Simulation summary

| formula | case | theory | remark | adsorption energy of the reactant before it reacts (negative values mean binding) [eV] | overall reaction energy, from the separated reactants to the product [eV] |
|---|---|---|---|---|---|
| otherwise H-passivated Si(001)-2×1 surface | reaction SiH2Cl2(g) → SiHCl2* + H* (dissociative adsorption) at neighbouring atoms of two dimers in one row (bare Si and bare Si), surface supercell of 2.36 nm² | r²SCAN+rVV10 | not checked against measurements | -0.38 | -2.59 |